Simulation summary

Formula	Symmetry	System	Functional	Result
Cu (copper)	Fm-3m	substitutional-interstitial Al-B pair (Al on the Cu site), 108-site supercell, 4.06 Å apart, sharing 1 host neighbour, B beside 6 Cu	r²SCAN	relaxation volume change ΔV_rel on pairing 0.2 Å³; maximum displacement d_max of the host atoms 0.17 angstrom; q_Bader(Al) 1.76 e; d_min(Al-Cu) 2.50 angstrom; off-center displacement of Al 0.05 angstrom; q_Bader(B) -0.25 e
Ir (iridium)	Fm-3m	Al-O complex (substitutional Al and off-center substitutional O on two Ir sites), 108-site supercell, 1.79 Å apart, on lattice sites 2.72 Å apart, sharing no host neighbours, O beside 2 Ir	r²SCAN	relaxation volume change ΔV_rel on pairing 0.2 Å³; maximum displacement d_max of the host atoms 0.14 angstrom; q_Bader(Al) 2.30 e; d_min(Al-Ir) 2.60 angstrom; off-center displacement of Al 0.15 angstrom; q_Bader(O) -1.09 e